At the HSE06 level, a Ga dopant on a B site (site 2 of 2) in Al2 B3 N5 (I-4m2, no. 119) (with 6.67% gallium) shows a calculated widest gap near the Fermi level of 3.835 eV and a calculated gap between filled and empty levels of 3.835 eV. At the r2SCAN level, the (110) surface of In2PSb (I-42d) (6.6 Å film) shows a calculated band gap of 0.59 eV. At the PBEsol level, a neutral Lu interstitial in Lu4Rh7Ge6 (Im-3m) (34-atom cell, from the pure elements) shows a formation energy of 4.15 eV. According to LDA, a neutral In vacancy (site 2 of 3) in In3Ga4AsSb6 (P1) (28-atom cell, from the pure elements) (remark: doubtful: it includes the strain energy of another functional's geometry) has a formation energy of 2.66 eV. At the PBEsol level, Cr2CoIrC (C2/m) (remark: doubtful) shows an energy of mixing from Cr2Ir2C and Cr2Co2C in the R-3m structure of -19.07 meV/atom. According to TM, Ag3 Br3 Cl2 (Cm, no. 8) (remark: doubtful: it includes the strain energy of another functional's geometry) has a formation energy of -0.41 eV/atom. According to rev-vdW-DF2, an atomically thin sheet of C12 Ca1 (P6/mmm, no. 191) (3-layer) has a cleavage energy of 0.49 J/m2. At the r²SCAN+SOC level, Cu8 Ge1(100) (I4/mmm, no. 139) (3.8 Å thick) (remark: doubtful) shows a density of states within about 0.2 eV of the Fermi level of 0.353 states/eV per atom. According to r2SCAN, the (110) surface of La2IrPd (P4/mmm) (5.0 Å film) has a work function of 2.53 eV. At the PBEsol+DMFT level, Cu4 Mn1 Se4 (I-42m, no. 121) shows a largest lasting moment of a d shell in the paramagnet of 3.778 μB and a largest instantaneous moment of a d shell of 3.913 μB. According to r2SCAN, Ge3 Hf2 Ni2 Si1 (Pm, no. 6) has a volume of 15.4 Å³/atom. At the rev-vdW-DF2 level, the (110) surface of MoMnFeAl (F-43m) (6.1 Å film) shows a magnetic moment of 0.48 μB/atom. At the HSE06 level, Cd2 Ge1 Pt2 Si1 (Pmc21, no. 26) shows a calculated band gap of 0.00 eV. According to PBEsol, Ca2Al3GaB4O14 (R3) has an electron effective mass of 0.60 m_e. At the WC level, Al4 Cd1 Ga1 In1 La1 (P4mm, no. 99) shows a density of states within about 0.4 eV of the Fermi level of 0.387 states/eV per atom. At the vdW-DF3-opt2 level, VW4Si10 (Fmmm) shows a density of states within about 0.4 eV of the Fermi level of 0.233 states/eV per atom.